Calculated properties

Ga₆NP₅ in P3m1, neutral gallium monovacancy (site 2 of 6), 48-atom cell by r2SCAN meta-GGA → avg. 1NN radial relaxation around the defect (+ outward, − inward) -0.143 Å, largest displacement magnitude among host-lattice atoms 0.159 Å
Nb₈AsP₇ in Cmm2, neutral antisite arsenic on the phosphorus sublattice (site 4 of 4), 32-atom cell by r2SCAN meta-GGA → avg. 1NN radial relaxation around the defect (+ outward, − inward) 0.043 Å, largest displacement magnitude among host-lattice atoms 0.044 Å
Ti4WIn3 in P4/mmm, neutral In-on-W antisite, 32-atom cell by r2SCAN meta-GGA → avg. 1NN radial relaxation around the defect (+ outward, − inward) 0.123 Å, largest displacement magnitude among host-lattice atoms 0.143 Å
ZrSi3O8 in Cmmm, neutral O vacancy (next to 3 Si), 24-atom cell by r2SCAN meta-GGA → avg. 1NN radial relaxation around the defect (+ outward, − inward) 0.025 Å, largest displacement magnitude among host-lattice atoms 0.155 Å